DFT results

* MgHg2Se3 (#44), Se antisite on the Hg site, at the allowed chemical potentials that minimize its formation energy: r2SCAN+rVV10 with HSE06 band edges (remark: further charges may be stable) charge-state +2 formation energy (E_F at the VB maximum) 0.93 eV, charge-state +1 formation energy (E_F at the VB maximum) 1.15 eV, charge-state 0 formation energy (E_F at the VB maximum) 1.51 eV
* Si2Se3S (#8), H at an interstitial site, at the allowed chemical potentials that minimize its formation energy: r2SCAN+rVV10 with HSE06 band edges charge-state +1 formation energy (E_F at the VB maximum) 0.47 eV, charge-state -1 formation energy (E_F at the VB maximum) 3.88 eV
* BaTe2O6 (#63), Ba-site vacancy, at the allowed chemical potentials that minimize its formation energy: r2SCAN with HSE06 band edges (remark: further charges may be stable) charge-state +2 formation energy (E_F at the VB maximum) 2.15 eV, charge-state +1 formation energy (E_F at the VB maximum) 2.82 eV, charge-state 0 formation energy (E_F at the VB maximum) 3.52 eV, charge-state -1 formation energy (E_F at the VB maximum) 4.48 eV, charge-state -2 formation energy (E_F at the VB maximum) 5.51 eV
* Mg2HgZnSe4 (I-42m), Al on Mg's site, in the growth that favours it most: r2SCAN+rVV10 with HSE06 band edges charge-state +1 formation energy (E_F at the VB maximum) -1.28 eV, charge-state 0 formation energy (E_F at the VB maximum) 0.83 eV